{"formula": "cubic MgLiBi", "sg": "#216", "xc": "PBEsol", "Hill-averaged Poisson ratio": 0.302, "aggregate compressional wave velocity V_P [km/s]": 3.169, "polycrystalline shear wave velocity [km/s]": 1.688, "Debye temperature (elastic) [K]": 198.5}